With HSE06 hybrid DFT, we obtain for a neutral native Se interstitial (Se_i) in Y2MnSe4 (Fd-3m, No. 227) (supercell size: 28 atoms) a calculated largest energy gap near the Fermi level of 1.462 eV, a calculated energy gap between occupied and unoccupied states of 1.462 eV, a net magnetic moment of the simulation cell (spin only) of 20 μB and a maximum site-projected spin moment of 4.581 μB.